Computed values

## orthorhombic Ti$_{2}$N$_{2}$O (space group No. 36)
MACE-MPA-0 (machine-learned potential) results
mean atomic volume: 16.9 Å³ per atom

## monoclinic Se (selenium) (space group No. 5)
r2SCAN+D3(BJ) results
bulk modulus B$_{0}$: 19 GPa
experiment: Se (hexagonal, P3121): bulk modulus 7.9 GPa (piston displacement)

## rhombohedral Sb$_{2}$STe$_{2}$ (space group No. 160), Br at the S position (Br$_{S}$), substitution level 1/7
PBE+D3(BJ) results
cell parameter a: 4.185 angstrom
length of lattice vector c: 28.98 angstrom
mean distance between the dopant and its 3 nearest neighbours: 3.074 angstrom
change in average atomic volume: 1.946 %

## trigonal Al$_{3}$InN$_{4}$ (space group No. 156), (11$\bar{2}$0) slab, 6.4 Å thick layer
PBEsol results
mean nearest-neighbor separation: 1.860 angstrom
slab thickness between the outermost nuclei: 5.400 angstrom
min. internuclear distance: 1.782 angstrom

## cubic YB$_{6}$ (yttrium hexaboride) (space group No. 221), neutral Y monovacancy (V$_{Y}$), Y-rich case, periodic cell with 28 atoms
LDA results
remark: doubtful
formation energy E$_{f}$: 3.51 eV

## HfTi2ZrO8 (space group P422)
LAK results
remark: doubtful: it includes the strain energy of another functional's geometry
heat of formation: -3.59 eV per atom

## SnGeTe2 (space group Cm), (010) surface, 4.3 Å film
HSE03 results
E$_{vac}$ − E$_{VBM}$: 4.56 eV

## 2Ha-tantalum diselenide, neutral O at an interstitial site (O$_{i}$), Ta-rich case, periodic cell with 24 atoms
r2SCAN+D3(BJ) results
formation energy E$_{f}$: -1.41 eV

## t-zirconia, (100) slab, 5.4 Å thick layer
PBE0@PBE results
electron affinity (EA): 1.13 eV
experiment: ZrO2 (phase not stated): electron affinity 2.07 eV

## TaVRu2 (space group P4/mmm)
r²SCAN results
cell parameter a: 2.944 angstrom
length of lattice vector c: 6.738 angstrom
density: 12.35 g cm⁻³
mean nearest-neighbor separation: 2.615 angstrom
min. internuclear distance: 2.547 angstrom

## rhombohedral NiMgO$_{2}$ (space group No. 166), (11$\bar{2}$0) slab, 8.9 Å thick layer
PET-OMat-S (machine-learned potential) results
surface energy per unit area: 2.07 J/m2

## cubic sodium sulfide, (110) slab, 11.6 Å thick layer
HSE06@PBE results
calculated minimum direct energy gap: 3.228 eV